First-principles data

With DFT (r2SCAN), we obtain for monoclinic Cu$_{2}$IrO$_{5}$ (#15) a maximum on-site magnetic moment of 0.80 μB, a magnetization of 0.00 T, an abs((N_↑ − N_↓)/(N_↑ + N_↓)) at E$_{F}$ of 0.00 % and a ferromagnetic stabilization energy relative to the lowest competing magnetic order of -55 meV per magnetic atom.

Calculations on monoclinic CrHfTe$_{4}$ (#10) with r2SCAN+rVV10 (remark: the magnetic order is undecided) yield a maximum on-site magnetic moment of 3.03 μB, a magnetization of 0.18 T, an abs((N_↑ − N_↓)/(N_↑ + N_↓)) at E$_{F}$ of 36 % and a ferromagnetic stabilization energy relative to the lowest competing magnetic order of 1 meV per magnetic atom.

Calculations on tetragonal Mn$_{3}$Co$_{2}$Al$_{3}$ (#123) with DFT (r2SCAN) yield a maximum on-site magnetic moment of 3.79 μB, a magnetization of 0.00 T, an abs((N_↑ − N_↓)/(N_↑ + N_↓)) at E$_{F}$ of 0.00 % and a ferromagnetic stabilization energy relative to the lowest competing magnetic order of -182.4 meV per magnetic atom.

Calculations on monoclinic Ca$_{3}$Hf$_{2}$Ge (#6) with DFT (r2SCAN) (remark: the magnetic order is undecided) yield a maximum on-site magnetic moment of 0.05 μB, a magnetization of 0.00 T and an abs((N_↑ − N_↓)/(N_↑ + N_↓)) at E$_{F}$ of 8 %.

Calculations on orthorhombic LaNb$_{2}$O$_{6}$ (#62) with DFT (r2SCAN) (remark: the magnetic order is undecided) yield a maximum on-site magnetic moment of 0.07 μB, a magnetization of 0.03 T, an abs((N_↑ − N_↓)/(N_↑ + N_↓)) at E$_{F}$ of 2 % and a ferromagnetic stabilization energy relative to the lowest competing magnetic order of 0.0 meV per magnetic atom.

With DFT (r2SCAN), we obtain for orthorhombic Mo$_{3}$CrC$_{3}$ (#25) a maximum on-site magnetic moment of 2.25 μB, a magnetization of 0.01 T and an abs((N_↑ − N_↓)/(N_↑ + N_↓)) at E$_{F}$ of 8 %.

Calculations on monoclinic GdSc$_{3}$O$_{6}$ (#11) with DFT (r2SCAN) yield a maximum on-site magnetic moment of 6.87 μB, a magnetization of 0.00 T and a ferromagnetic stabilization energy relative to the lowest competing magnetic order of -2 meV per magnetic atom.

With r2SCAN+rVV10, we obtain for monoclinic Co$_{2}$ZrSe$_{3}$ (#11) (remark: the magnetic order is undecided) a maximum on-site magnetic moment of 1.91 μB, a magnetization of 0.31 T, an abs((N_↑ − N_↓)/(N_↑ + N_↓)) at E$_{F}$ of 6 % and a ferromagnetic stabilization energy relative to the lowest competing magnetic order of 0.0 meV per magnetic atom.

Calculations on Na4LiMnOF5 (R3m) with r2SCAN+U yield a maximum on-site magnetic moment of 3.96 μB, a magnetization of 0.00 T and a ferromagnetic stabilization energy relative to the lowest competing magnetic order of -133 meV per magnetic atom.

With DFT (r2SCAN), we obtain for tetragonal CoPdZn$_{2}$ (#123) a maximum on-site magnetic moment of 1.65 μB, a magnetization of 0.34 T, an abs((N_↑ − N_↓)/(N_↑ + N_↓)) at E$_{F}$ of 16 % and a ferromagnetic stabilization energy relative to the lowest competing magnetic order of 31 meV per magnetic atom.

With hybrid DFT (HSE06), we obtain for rhombohedral NaRuO$_{3}$ (#148) a maximum on-site magnetic moment of 1.55 μB, a magnetization of 0.00 T and a ferromagnetic stabilization energy relative to the lowest competing magnetic order of -135 meV per magnetic atom.

Calculations on Mo2MnIr9 (R-3m) with r2SCAN+rVV10 yield a maximum on-site magnetic moment of 3.54 μB, a magnetization of 0.22 T, an abs((N_↑ − N_↓)/(N_↑ + N_↓)) at E$_{F}$ of 29 % and a ferromagnetic stabilization energy relative to the lowest competing magnetic order of 5 meV per magnetic atom.